We ran r²SCAN on NaLi<sub>4</sub>NBr<sub>2</sub> (R-3m) and found that its unit-cell edge length a is 3.808 Å, its c-axis lattice parameter is 31.20 Å, its theoretical density is 2.856 g/cm3 and its average distance from each atom to its closest neighbor is 2.283 Å.